Computed values

Ac$_{4}$Ir$_{2}$Se (space group R$\bar{3}$m, rhombohedral), 193Ir Mössbauer effect
functional: r2SCAN+rVV10
isomeric shift of iridium referred to Ir metal: 3.32 mm/s

Tl3WBr8 (space group Cmc21)
functional: r2SCAN+U+rVV10
calculated E$_{g}$^dir: 0.55 eV
calculated fundamental gap including spin–orbit effects: 0.22 eV